Simulation summary

a 3-layer stack of H-MoTe2 in AbA BcB AbA stacking, sites lettered from the bottom, anions in capitals, doped by two symmetric gates, carriers at 300 K, atoms held fixed | DFT-LDA (remark: not checked against measurements) | fraction of the added charge held by layer 1 from the bottom with the stack doped to 0.3×10¹³ holes per cm²: 0.22 | fraction of the added charge held by layer 2 from the bottom with the stack doped to 0.3×10¹³ holes per cm²: 0.56 | fraction of the added charge held by layer 3 from the bottom with the stack doped to 0.3×10¹³ holes per cm²: 0.22 | proportion of carriers residing in layer 1 from the bottom for a total sheet electron density of 0.3×10¹³ cm⁻²: 0.31 | proportion of carriers residing in layer 2 from the bottom for a total sheet electron density of 0.3×10¹³ cm⁻²: 0.39 | proportion of carriers residing in layer 3 from the bottom for a total sheet electron density of 0.3×10¹³ cm⁻²: 0.31
a 3-layer stack of MoS2 in AbA BcB AbA stacking, sites lettered from the bottom, anions in capitals, doped by two symmetric gates, carriers at 300 K, atoms held fixed | rev-vdW-DF2 with spin-orbit coupling (remark: not checked against measurements) | fraction of the added charge held by layer 1 from the bottom with the stack doped to 0.3×10¹³ holes per cm²: 0.20 | fraction of the added charge held by layer 2 from the bottom with the stack doped to 0.3×10¹³ holes per cm²: 0.61 | fraction of the added charge held by layer 3 from the bottom with the stack doped to 0.3×10¹³ holes per cm²: 0.20 | proportion of carriers residing in layer 1 from the bottom for a total sheet electron density of 0.3×10¹³ cm⁻²: 0.31 | proportion of carriers residing in layer 2 from the bottom for a total sheet electron density of 0.3×10¹³ cm⁻²: 0.38 | proportion of carriers residing in layer 3 from the bottom for a total sheet electron density of 0.3×10¹³ cm⁻²: 0.31
a 3-layer stack of InSe in AbbA BccB CaaC stacking, sites lettered from the bottom, anions in capitals, doped by two symmetric gates, carriers at 300 K, atoms held fixed | DFT-LDA (remark: not checked against measurements) | fraction of the added charge held by layer 1 from the bottom with the stack doped to 0.3×10¹³ holes per cm²: 0.26 | fraction of the added charge held by layer 2 from the bottom with the stack doped to 0.3×10¹³ holes per cm²: 0.48 | fraction of the added charge held by layer 3 from the bottom with the stack doped to 0.3×10¹³ holes per cm²: 0.27 | proportion of carriers residing in layer 1 from the bottom for a total sheet electron density of 0.3×10¹³ cm⁻²: 0.30 | proportion of carriers residing in layer 2 from the bottom for a total sheet electron density of 0.3×10¹³ cm⁻²: 0.35 | proportion of carriers residing in layer 3 from the bottom for a total sheet electron density of 0.3×10¹³ cm⁻²: 0.34